HSE gives a pair made of a substitutional Ge impurity and a native Si interstitial in diamond cubic Si (Fd$\bar{3}$m) a pair binding energy for p-type limit, E$_{F}$ = E$_{v}$ (positive if bound) of 0.02 eV, a pair binding energy for E$_{F}$ = E$_{v}$ + E$_{g}$/2 (positive if bound) of 0.02 eV, a pair binding energy for n-type limit, E$_{F}$ = E$_{c}$ (positive if bound) of 0.06 eV and a pair binding energy for neutral defects (positive if bound) of 0.09 eV.
HSE gives H at an interstitial site in Sn$_{2}$CdMgAs$_{4}$ (I$\bar{4}$) an ε(+/0) − E$_{v}$ of 0.84 eV and an E$_{c}$ − ε(+/0) of 0.00 eV.
r²SCAN gives the (010) surface of Ir$_{2}$S$_{3}$ (Pbcn) (top layer S, then 2 S) an E$_{surf}$ of 1.46 J m-2.
r2SCAN with HSE06 band edges predicts that a S-for-F substitution in ZrPO$_{4}$F (C2/c) (in the growth that favours it most) (remark: further charges may be stable) has a defect formation energy with E$_{F}$ halfway between the VBM and CBM of 1.93 eV.
r²SCAN gives the (001) surface of SnZn$_{5}$Nd$_{2}$ (Cmcm) (top layer NdZnSn, then Zn) a WF of 3.66 eV.
r²SCAN predicts that the (100) surface plane of Al4NdNi (Cmcm) (Al4NdNi-terminated, with Al4NdNi beneath) has an E$_{surf}$ of 1.46 J m-2.
r2SCAN with HSE06 band edges gives a N-for-Te substitution in HfCu$_{2}$Te$_{3}$ (C2/m) (site 4i at 0.08 0 0.82, in the growth that favours it most) a defect formation energy with E$_{F}$ halfway between the VBM and CBM of 1.29 eV.
r2SCAN with HSE06 band edges gives H at an interstitial site in W$_{2}$InAgO$_{8}$ (P2/c) an ε(+/0) − E$_{v}$ of 2.80 eV and an E$_{c}$ − ε(+/0) of 0.72 eV.
HSE gives a pair made of a substitutional Ge impurity and a substitutional Sn impurity in C (Fd$\bar{3}$m) (remark: Ge_C–Sn_C(+2) may not be converged) a μ$_{spin}$(q = +2) of 0 Bohr magnetons.
HSE predicts that the (10$\bar{1}$0) surface of Mo$_{2}$ScKO$_{8}$ (P$\bar{3}$m1) (top layer O (out of MoO$_{2}$), then MoO (out of MoO$_{2}$) and 2 O, from the bulk band edges) has a VBM depth below vacuum of 10.24 eV.
r²SCAN gives the (11$\bar{2}$1) surface of InCuEr (P$\bar{6}$2m) (top layer CuIn, then Er and, on the other side, top layer 2 Cu, then 2 Er) an average surface energy of the two slab faces of 1.23 J m-2 and a mean surface stress (f$_{xx}$ + f$_{yy}$)/2 (tension positive) of 1.1 N/m.
r2SCAN with HSE06 band edges predicts that a Be-site vacancy in GaBeCuSe$_{3}$ (Cm) (remark: further charges may be stable) has an ε(−/2−) − E$_{v}$ of 0.32 eV and an E$_{c}$ − ε(−/2−) of 1.47 eV.